Calculated properties

| Formula | Symmetry | System | Theory | Calculated E_gap [eV] |
|---|---|---|---|---|
| O6Ta2V | P4_2/mnm, #136 | in the ferromagnetic phase | LDA (VWN) | 0.00 |